When N substituting for O in a TiN(001)/monoclinic HfO<sub>2</sub>(010)/TiN(001) stack (in m-HfO<sub>2</sub>, 10.0 Å from the outermost atomic plane of the electrode at interface 1, coordinated by 3 Hf, 9.4×10¹³ cm⁻²) is calculated with DFT-HSE06 (remark: one site in one model; not checked against measurements), the formation energy at the electrode's Fermi level (against N2 molecules and O2 molecules) is 3.15 eV.

We ran LAK on La on Ru's site in a stack of amorphous SiO2 between Ru(0001) electrodes with 1.1 more O per nm² (1.2 Å from the electrode's outer plane at interface 1, at a site bonded to 1 O + 9 Ru, 10.5×10¹³ per cm²) (remark: one site in one model; the defect moves or rebonds away from this site; not checked against measurements) and found that its formation energy at the electrode's Fermi level (against double hcp La and hcp Ru) is -2.19 eV.

When N_O in the TiN(001)/m-ZrO<sub>2</sub>(010)/TiN(001) stack with 5.5 excess O per nm² (distance to the outermost electrode plane 0.7 Å, interface 1, neighbours: 1 Ti, 2 Zr, sheet density 9.2×10¹³ cm⁻²) is calculated with DFT-r2SCAN (remark: one site in one model; the defect moves or rebonds away from this site; includes another atom's leaving its site; includes a wider rearrangement of the stack; not checked against measurements), the formation energy at the electrode's Fermi level (against N2 molecules and O2 molecules) is 3.35 eV.

We ran DFT-HSE06 on interstitial O in a stack of monoclinic HfO2(010) between Mo(110) electrodes with 5.6 more O per nm² (electrode side of interface 1, 3.3 Å from the interface, 9.4×10¹³ /cm²) (remark: one site in one model; not checked against measurements) and found that its formation energy at the electrode's Fermi level (against O2 molecules) is -0.51 eV.

We ran DFT-r2SCAN on Si on Hf's site in a stack of monoclinic HfO2(010) between W(110) electrodes (2.8 Å from the electrode's outer plane at interface 1, at a site bonded to 5 O, 9.4×10¹³ per cm²) (remark: one site in one model; includes another atom's leaving its site; not checked against measurements) and found that its formation energy at the electrode's Fermi level (against Si and hcp Hf) is 2.78 eV.

When H interstitial in an Pt(111)/amorphous HfO<sub>2</sub>/Pt(111) stack (separation of 1.9 Å from the electrode's top atomic plane facing interface 1, areal concentration 9.9×10¹³ cm⁻²) is calculated with LAK (remark: one site in one model; run without spin; not checked against measurements), the formation energy at the electrode's Fermi level (against H2 molecules) is -0.76 eV.

When vacant O site in a stack of non-crystalline SiO<sub>2</sub> between TaN(001) contacts with 4.0×10¹⁴ more O atoms per cm² (distance to the outermost electrode plane 2.0 Å, interface 2, neighbours: 1 Si, 1 Ta, sheet density 8.0×10¹³ cm⁻²) is calculated with DFT-r2SCAN (remark: one site in one model; not checked against measurements), the formation energy at the electrode's Fermi level (against O2 molecules) is 5.74 eV and the energy to move this site's O to the nearer interface (negative if favourable) is 2.00 eV.

We ran DFT-PBEsol on an O vacancy in a stack of amorphous Al2O3 between Mo(110) electrodes (3.3 Å from the electrode's outer plane at interface 2, in the amorphous Al2O3, at a site bonded to 3 Al, 8.9×10¹³ per cm²) (remark: one site in one model; includes a wider rearrangement of the stack; not checked against measurements) and found that its formation energy at the electrode's Fermi level (against O2 molecules) is 5.53 eV, its scavenging energy to move this site's O into the electrode (negative if favourable) (between the electrode's inner atoms) is 4.74 eV and its energy to move this site's O to the nearer interface (negative if favourable) is 1.71 eV.